First-principles data

PBEsol Born charges predicts that the cell's unreacted Si-H bonds (14, held in place) around the step H* + H* → H2(g) (with one atom from each of two neighbouring top atoms that aren't dimerised (SiH-H and GeH-H); each site atom also has an outer H) on Si(001)-(2×1):H surface (cell area 2.4 nm²) (remark: not checked against measurements; the product may have lower forms; rough, from few k-points) has a total infrared stretching intensity after the reaction step, polarised perpendicular to the surface of 187 km/mol.